GaAlO3 (R3c), -3% uniaxial strain along [0001]; PBE; volume: 9.2 Å³ per atom
Mg4SiGe (No. 166), (0001)-plane biaxial strain: +1.6%; LDA; energy relative to the unstrained cell: 4.212 meV/atom; mean in-plane stress, positive in tension: 1.976 GPa
Fe3Co2Pd5 (C2/m), +1.6% biaxial strain in the (100) plane, other dimensions held; PBE; density of states within about 0.2 eV of the Fermi level: 0.941 states/eV per atom; spin polarisation near the Fermi level: -69.69 %; largest spin moment on one atom: 3.054 μB; mean in-plane stress, positive in tension: 5.783 GPa
ZrSiC2 (No. 156); PBE; volume: 13.6 Å³ per atom
CoRuGeSi (P4mm); LDA; formation energy: -0.25 eV per atom
PbAl2ZrO6 (No. 123); SevenNet-0 (machine-learned potential); elastic constant C44: 103.1 GPa; Poisson's ratio (Hill average): 0.290; longitudinal speed of sound in a polycrystal: 6.812 km/s; transverse speed of sound in a polycrystal: 3.705 km/s; elastic Debye temperature: 561.4 K
TiSe2 (No. 29), at 2 GPa; PBE; density: 5.659 g/cm³; mean distance to the nearest neighbour: 2.504 Å; shortest distance from Ti to another atom: 2.438 Å [lab value: TiSe2 (hexagonal, P-3m1) at ambient pressure: density 5.26 g/cm³]
hexagonal delafossite ScCuO2, (10-10)-plane biaxial strain: -2.4%; PBEsol; energy relative to the unstrained cell: 16.05 meV/atom; mean in-plane stress, positive in tension: -8.777 GPa
TaNb (P4/nmm), -3% biaxial strain in the (001) plane; PBE; volume: 17.7 Å³ per atom
InGaAsSb (No. 25), (100)-plane biaxial strain: +2.4%; PBEsol; volume: 29.3 Å³ per atom
HfVNi6 (No. 187); PBE; net magnetic moment: 0.09 μB per atom
V2TaMoP4 (P-6m2), -2% biaxial strain in the (0001) plane; PBE; volume: 14.0 Å³ per atom
Si2CGe (No. 31); revTPSS; formation energy: 0.11 eV per atom
Ta2CrN3 (No. 189); LDA; density of states within about 0.2 eV of the Fermi level: 0.357 states/eV per atom; spin polarisation near the Fermi level: 64.56 %; largest spin moment on one atom: 1.307 μB
ScNbSi (No. 69), [001], [010] shear strain component = +0.75%; PBEsol; density of states within about 0.2 eV of the Fermi level: 0.601 states/eV per atom; energy relative to the unstrained cell: 0.218 meV/atom; shear stress: 0.538 GPa
Hf3Nb3CrN7 (No. 8), (010)-plane biaxial strain: +1.5%; LDA; longest distance from Cr to its first shell of neighbours: 2.308 Å; strain normal to the (010) plane: -1.055 %
ScNbO4 (No. 115), using the YNbO4 cell parameters; PBEsol; mean distance to the nearest neighbour: 2.022 Å; mean distance from the Sc site to its 4 nearest neighbours: 2.068 Å
Cs2LiAlI6 (No. 123); PET-MAD-S 1.6 (machine-learned potential); formation energy: -1.38 eV per atom
CdZnO2 (No. 156), (0001)-plane biaxial strain: +2.4%; PBE+D3(BJ); volume: 14.6 Å³ per atom
SrPbTi2O6 (I-42m); PBE; lowest optical phonon at the zone centre (negative if imaginary): -169.9 cm⁻¹
MgS (No. 186); BLYP+D3; mean electron effective mass: 0.26 electron masses
HfTi2NiSi4 (No. 6), uniaxial strain ∥ [001]: -1.5%; PBEsol; density of states within about 0.2 eV of the Fermi level: 0.493 states/eV per atom; energy relative to the unstrained cell: 0.338 meV/atom; uniaxial stress, positive in tension: -0.632 GPa
HfPb (Pm-3m); CHGNet 0.3.0 (machine-learned potential); volume: 23.5 Å³ per atom
Hf2ZrS6 (No. 164); PBE; density: 5.834 g/cm³; mean distance to the nearest neighbour: 2.694 Å; lattice constant a: 4.416 Å; lattice constant c: 10.79 Å; mean distance from the S site to its 4 nearest neighbours: 2.703 Å